Simulation summary

## interface between crystalline CrNb and a-Al₂O₃, interfacial oxygen 7 nm⁻²
r2SCAN results
remark: a learned potential made the glass; this method failed its lab check
effective work function: 4.323 eV

## interface between Zr₃Rh and a-HfSiO₄
r2SCAN results
remark: a learned potential made the glass; this method failed a lab check: effective work function on HfO₂
effective work function: 3.929 eV

## Ga3Be on amorphous Al2O3
r2SCAN results
remark: a learned potential made the glass; this method failed a lab check: effective work function on HfO₂
effective work function: 3.955 eV

## interface between crystalline NbYN₂ and a-Al₂O₃
r2SCAN results
remark: a learned potential made the glass; this method failed its lab check
effective work function: 3.124 eV